DFT results

| Crystal | Symmetry | System | Functional | Remark | Result |
|---|---|---|---|---|---|
| m-ZrO2 | - | Mg_Zr-C_O associate, charge 0, spin 1, on the O site with 3 Zr at a mean 2.09 Å, about C1 symmetry, nucleus: O with 4 Zr at 2.11 to 2.32 Å, 2.61 Å from the atom with the most spin | PBEsol on HSE06 geometries | - | isotropic ¹⁷O hyperfine coupling a -12.0 MHz; axial ¹⁷O hyperfine coupling b (A∥ = a + 2b) -3.16 MHz; quadrupole coupling eQVzz/h of ¹⁷O -0.89 MHz; net spin on the atom (in its Voronoi cell) 0.049 electrons |
| monoclinic HfO2 | - | Cu_i-Sc_Hf associate, charge +1, spin 1/2, about C1 symmetry, nucleus: O with 1 Cu at 1.91 Å and 3 Hf at 2.13 to 2.20 Å, 1.91 Å from the atom with the most spin | HSE | - | isotropic ¹⁷O hyperfine coupling a -31.7 MHz; axial ¹⁷O hyperfine coupling b (A∥ = a + 2b) -15.8 MHz; quadrupole coupling eQVzz/h of ¹⁷O -3.00 MHz; field-gradient asymmetry η 0.54; net spin on the atom (in its Voronoi cell) 0.085 electrons; net s spin on the atom (in its PAW sphere) 0.004 electrons |
| α-quartz GeO2 | P3_121 | H_i-H_i associate, charge +1, spin 1/2, about C1 symmetry, nucleus: O with 1 H at 0.98 Å and 2 Ge at 1.80 to 2.19 Å, 2.19 Å from the atom with the most spin | r2SCAN on HSE06 geometries | this charge is never the stable one; in a test radical the isotropic part was over 25% off the all-electron value | isotropic ¹⁷O hyperfine coupling a -223 MHz; axial ¹⁷O hyperfine coupling b (A∥ = a + 2b) -16.9 MHz |
| β-Ga2O3 | C2/m | Fe_Ga-Ca_Ga associate, charge -1, spin 5/2, on the Ga site with 6 O at a mean 2.00 Å and the Ga site with 6 O at a mean 2.00 Å, about C1 symmetry, nucleus: O with 2 Ga at 1.83 to 1.97 Å, 1 Fe at 2.07 Å and 1 Ca at 2.31 Å, 2.07 Å from the atom with the most spin | PBEsol on HSE06 geometries | - | isotropic ¹⁷O hyperfine coupling a -12.0 MHz; axial ¹⁷O hyperfine coupling b (A∥ = a + 2b) -2.31 MHz; quadrupole coupling eQVzz/h of ¹⁷O 3.99 MHz; net spin on the atom (in its Voronoi cell) 0.111 electrons |
| HfZrO4 | Pc | F on O's site next to W on Hf's site, polar orthorhombic phase, Hf and Zr in alternate (001) planes, charge -1, spin 1, on the O site with 2 Hf and 1 Zr at a mean 2.11 Å, about C1 symmetry, nucleus: O with 2 Zr at 1.99 to 2.10 Å and 1 W at 2.06 Å, 2.06 Å from the atom with the most spin | r2SCAN on HSE06 geometries | in a test radical the isotropic part was over 25% off the all-electron value | isotropic ¹⁷O hyperfine coupling a -5.49 MHz; axial ¹⁷O hyperfine coupling b (A∥ = a + 2b) -3.10 MHz |
| MgO | - | v_Mg-Ti_Mg associate, charge -2, spin 1, about C2v symmetry, nucleus: O with 5 Mg at 2.07 to 2.13 Å and 1 Ti at 2.21 Å, 2.21 Å from the atom with the most spin, mean of 2 alike | DD-PBE0 on HSE06 geometries | - | isotropic ¹⁷O hyperfine coupling a 1.10 MHz; axial ¹⁷O hyperfine coupling b (A∥ = a + 2b) -1.47 MHz; quadrupole coupling eQVzz/h of ¹⁷O -0.32 MHz; net spin on the atom (in its Voronoi cell) 0.028 electrons |
| α-Al2O3 | - | Pt_i center, charge +1, spin 1/2, about C1 symmetry, nucleus: O with 4 Al at 1.86 to 1.99 Å, 2.48 Å from the atom with the most spin | HSE | - | isotropic ¹⁷O hyperfine coupling a 8.26 MHz; axial ¹⁷O hyperfine coupling b (A∥ = a + 2b) 0.93 MHz; quadrupole coupling eQVzz/h of ¹⁷O 2.93 MHz; field-gradient asymmetry η 0.78; net spin on the atom (in its Voronoi cell) -0.009 electrons; net s spin on the atom (in its PAW sphere) -0.001 electrons |
| ZrSiO4 | I41/amd | interstitial H, charge 0, spin 1/2, about C1 symmetry, nucleus: O with 1 Si at 1.61 Å and 2 Zr at 2.21 to 2.22 Å, 2.22 Å from the atom with the most spin | DD-PBE0 on HSE06 geometries | this charge is never the stable one | isotropic ¹⁷O hyperfine coupling a 5.47 MHz; axial ¹⁷O hyperfine coupling b (A∥ = a + 2b) -1.84 MHz; net spin on the atom (in its Voronoi cell) 0.036 electrons |
| HfSiO4 | I41/amd | Co on Hf's site, charge -2, spin 3/2, about Cs symmetry, nucleus: O with 1 Si at 1.60 Å, 1 Co at 2.05 Å and 1 Hf at 2.16 Å, 2.05 Å from the atom with the most spin | HSE | - | isotropic ¹⁷O hyperfine coupling a -16.4 MHz; axial ¹⁷O hyperfine coupling b (A∥ = a + 2b) -2.19 MHz; net spin on the atom (in its Voronoi cell) 0.030 electrons; net s spin on the atom (in its PAW sphere) 0.005 electrons; net p spin on the atom (in its PAW sphere) 0.021 electrons |
| alpha-quartz SiO2 | - | Na_i-B_Si associate, charge -1, spin 1/2, about C1 symmetry, nucleus: O with 2 Si at 1.60 to 1.66 Å, 1.66 Å from the atom with the most spin | r2SCAN on HSE06 geometries | this charge is never the stable one; in a test radical the isotropic part was over 25% off the all-electron value | isotropic ¹⁷O hyperfine coupling a -59.4 MHz; axial ¹⁷O hyperfine coupling b (A∥ = a + 2b) -2.54 MHz |
| anatase (TiO2) | - | Mn_Ti center, charge +1, spin 2, about Cs symmetry, nucleus: O with 1 Mn at 1.90 Å and 2 Ti at 1.94 to 1.99 Å, 1.9 Å from the atom with the most spin | HSE | a lower, rearranged state exists; a state with opposed spins is lower; the ground state is unsure | isotropic ¹⁷O hyperfine coupling a -0.02 MHz; axial ¹⁷O hyperfine coupling b (A∥ = a + 2b) -2.57 MHz; quadrupole coupling eQVzz/h of ¹⁷O 3.17 MHz; field-gradient asymmetry η 0.74; net spin on the atom (in its Voronoi cell) 0.015 electrons; net p spin on the atom (in its PAW sphere) 0.006 electrons |
| cubic Y2O3 | - | Hf_Y center, charge 0, spin 1/2, on the Y site with 6 O at a mean 2.28 Å, about C1 symmetry, nucleus: O with 4 Y at 2.22 to 2.29 Å, 2.24 Å from the atom with the most spin | PBEsol on HSE06 geometries | - | isotropic ¹⁷O hyperfine coupling a -13.3 MHz; axial ¹⁷O hyperfine coupling b (A∥ = a + 2b) -2.92 MHz; quadrupole coupling eQVzz/h of ¹⁷O -0.85 MHz; net spin on the atom (in its Voronoi cell) 0.059 electrons |
| ZnO | - | Mn_Zn center, charge 0, spin 5/2, about C3v symmetry, nucleus: O with 4 Zn at 1.97 to 1.99 Å, 3.21 Å from the atom with the most spin | PBEsol on HSE06 geometries | - | isotropic ¹⁷O hyperfine coupling a -0.96 MHz; axial ¹⁷O hyperfine coupling b (A∥ = a + 2b) -0.39 MHz; quadrupole coupling eQVzz/h of ¹⁷O 0.17 MHz; net spin on the atom (in its Voronoi cell) 0.007 electrons |
| 4H-SiC | P63mc | S on C's site next to interstitial O, 4H polytype, charge +1, spin 1/2, on the quasi-cubic site of C, about C1 symmetry, nucleus: O with 3 Si at 1.67 to 1.78 Å, part of the defect, 2.1 Å from the atom with the most spin | PBEsol on HSE06 geometries | this charge is never the stable one | isotropic ¹⁷O hyperfine coupling a -73.5 MHz; axial ¹⁷O hyperfine coupling b (A∥ = a + 2b) -19.6 MHz; quadrupole coupling eQVzz/h of ¹⁷O 4.41 MHz; net spin on the atom (in its Voronoi cell) 0.118 electrons |
| tetragonal SrTiO3 | I4/mcm | Co_Ti center, charge +1, spin 1, about C1 symmetry, nucleus: O with 1 Co at 1.75 Å, 1 Ti at 2.27 Å and 4 Sr at 2.66 to 2.83 Å, 1.75 Å from the atom with the most spin | r2SCAN on HSE06 geometries | a lower, rearranged state exists; some of the distortion may be the host's own; in a test radical the isotropic part was over 25% off the all-electron value | isotropic ¹⁷O hyperfine coupling a -19.5 MHz; axial ¹⁷O hyperfine coupling b (A∥ = a + 2b) 14.1 MHz |
| rutile SnO2 | - | Zn_Sn-N_O associate, charge -2, spin 1/2, about C2v symmetry, nucleus: O with 2 Sn at 1.98 to 2.00 Å and 1 Zn at 2.14 Å, 2.95 Å from the atom with the most spin, mean of 4 alike | PBEsol on HSE06 geometries | - | isotropic ¹⁷O hyperfine coupling a -0.75 MHz; axial ¹⁷O hyperfine coupling b (A∥ = a + 2b) -2.16 MHz; net spin on the atom (in its Voronoi cell) 0.011 electrons |